trigonal Ag2GaAlO4 (space group P-3m1) by DFT-PBE => volume 11.9 Å³/atom
In2BiSbSe4 (space group C2/m) by PET-OMat-S (machine-learned potential) => volume 28.8 Å³/atom
GeBi2SeTe3, freestanding sheet, bilayer, one layer rotated by 180°, Te directly above Se by DFT-PBEsol (remark: doubtful) => work function 4.24 eV
heazlewoodite (nickel subsulfide) by DFT-r2SCAN => density of states within about 0.4 eV of the Fermi level 0.434 states/eV per atom